Task: estimate the r2SCAN-L result for Cu5 Sc1 Sn2 [P4/mmm, No. 123].
Answer: electronic density of states near the Fermi level (within about 0.4 eV) 0.328 states/eV per atom

Task: estimate the r²SCAN result for Cr1 Ir1 Mn1 Si1 [F-43m, No. 216] (remark: doubtful).
Answer: electronic density of states near the Fermi level (within about 0.2 eV) 0.312 states/eV per atom, mean Fermi velocity ⟨vF⟩ 2.000 10⁵ m/s, spin polarization near the Fermi level 100 % and maximum site-projected spin moment 3.424 μ_B